Q: What does GGA-PBEsol give for BaCu2P2 [I4/mmm]?
A: The V/N is 18 Å^3/atom.

Q: What does r²SCAN give for Pd7Ag4Ge6 [Im-3m]?
A: The V/N is 16 Å^3/atom.